TiAl deposited on Ge (100) by r2SCAN with HSE06 band edges (remark: this method failed its lab check) → n-SBH 0.43 eV, p-SBH 0.22 eV
P4/nmm LaOF(100) on Imma BaPbO3(001) by r2SCAN+rVV10 → work of separation (WoS) 1.50 J/m², minimum atom–atom distance between film and substrate 2.20 Å, interface dipole potential step ΔV -0.88 eV
Ga (010)–aluminium diboride-type ScB₂ (10−11) interface by r2SCAN+rVV10 → interfacial cleavage energy 2.29 J/m², work of adhesion (capped at twice the metal surface energy) 2.29 J/m², interface spacing 1.98 Å
Ta deposited on CdS (000-1) by r2SCAN with HSE06 band edges (remark: this method failed a lab check: a barrier's change between two contacts on one III–V crystal; this method failed a lab check: a barrier's change between two nitrides or other such compounds on Si or Ge) → n-SBH 0.03 eV, p-SBH 2.13 eV
SiO₂/Si(110) abrupt interface with As substituted for Si, sheet concentration of 1.59×10¹⁴ atoms/cm² by r2SCAN (remark: a nearly equal site gives another shift; an idealized interface; this method failed its lab check) → segregation energy relative to bulk silicon 0.02 eV
Fm-3m NbC(100) on P6422 TaSi2(10-10) by r2SCAN+rVV10 → work of separation (WoS) 2.74 J/m², minimum atom–atom distance between film and substrate 1.94 Å, interfacial contact potential -0.04 eV
P4/mbm YB4(110) on C2/m As2Te3(100) by r2SCAN+rVV10 → minimum atom–atom distance between film and substrate 2.04 Å, interface dipole potential step ΔV -1.49 eV
amorphous Y0.6B0.4O1.5 on Si by r2SCAN with hybrid band edges (remark: a learned potential made the glass; this method failed its lab check) → conduction band offset (Y₀.₆B₀.₄O₁.₅ relative to Si) 2.144 eV, valence band offset (barrier for holes) 3.558 eV
Cl interstitial at the NiSi(101)/Si(111) interface, sheet concentration of 1.95×10¹⁴ atoms/cm² by r2SCAN (remark: another sort of site lies lower; a lone dopant may differ; an idealized interface; this method failed its lab check) → segregation energy relative to bulk silicon -2.23 eV, interface segregation energy with respect to a bulk-like site in NiSi -4.54 eV, partition energy ΔE_part (NiSi − Si) 2.31 eV, dopant-induced shift of the electron Schottky barrier 0.21 eV
Zr(0001) on NbSi2(0001) (C40 structure) by r2SCAN+rVV10 → interface spacing 2.27 Å
Nb₃Si₂ (110) (P4/mbm) grown on Pb₂ZrTiO₆ (100) (I4mm) [perovskite (110)] by r2SCAN+rVV10 (remark: this method failed a lab check: work of separation) → work of separation (WoS) 2.89 J/m²
P63/mmc Hf3Al3C5(0001) on P42/mnm MnF2(101) by r2SCAN+rVV10 with HSE06 band edges (remark: this method failed a lab check: a barrier's change between two metals on one substrate) → n-SBH 1.76 eV, p-SBH 3.06 eV
ZnSiAs₂ (101) (I-42d)/CuAlSe₂ (101) (I-42d) stack, lattice match 2 by r2SCAN+rVV10 with HSE06 band edges (remark: this method missed its lab check) → valence-band edge of ZnSiAs₂ above that of CuAlSe₂ 1.03 eV, conduction-band edge of ZnSiAs₂ above that of CuAlSe₂ 0.41 eV
ZnSe (110) (F-43m)/AlInAs₂ (100) (P-4m2) [zincblende (110)] stack, lattice match 3 by HSE06 (remark: this method missed its lab check) → valence-band edge of ZnSe above that of AlInAs₂ -0.89 eV, conduction-band edge of ZnSe above that of AlInAs₂ 0.05 eV
CaAg deposited on AlGaN₂ (0001) by r2SCAN → specific interface energy γi 0.83 J/m²
Sr (111)–rock salt-type TiC (110) interface by r2SCAN+rVV10 → interface spacing 2.10 Å
crystalline Ir₃Cu/HfSiO₄, with 7 O/nm² at the interface by r2SCAN (remark: a learned potential made the glass; this method failed its lab check) → effective gate work function φm,eff 6.518 eV
CaAl₂ deposited on AlGaN₂ (0001) by r2SCAN → specific interface energy γi 0.19 J/m²
In₀.₁₈₇₅Al₀.₈₁₂₅As₀.₅P₀.₅–Al₀.₁₈₇₅Ga₀.₈₁₂₅As heterointerface grown on GaAs(001) by HSE06+SOC → conduction-band edge of Al₀.₁₈₇₅Ga₀.₈₁₂₅As above that of In₀.₁₈₇₅Al₀.₈₁₂₅As₀.₅P₀.₅ 0.096 eV, valence-band edge of In₀.₁₈₇₅Al₀.₈₁₂₅As₀.₅P₀.₅ above that of Al₀.₁₈₇₅Ga₀.₈₁₂₅As -0.582 eV, calculated Eg(In₀.₁₈₇₅Al₀.₈₁₂₅As₀.₅P₀.₅) 2.020 eV, calculated Eg(Al₀.₁₈₇₅Ga₀.₈₁₂₅As) 1.534 eV
ZrVSi on GaP(001) by r2SCAN with HSE06 band edges (remark: this method failed its lab check) → n-SBH 0.87 eV, p-SBH 1.36 eV
CuAl2 on Ga2AsSb(001) by r2SCAN → specific interface energy γi 0.71 J/m²
largely disordered AlBa on amorphous ZrO2 with 4.5 O/nm² between them by r2SCAN (remark: a learned potential made the glass) → vacuum work function of the electrode cleaved from the insulator 2.625 eV
monolayer BiOCl on HfTe2 by r2SCAN+rVV10 with HSE06 band edges (remark: this method failed a lab check: a barrier's change between two contacts, against spectra) → p-SBH 3.34 eV
Ir (111)–B-type pentoxide-type Ta₂O₅ (111) interface by r2SCAN+rVV10 → interface spacing 1.93 Å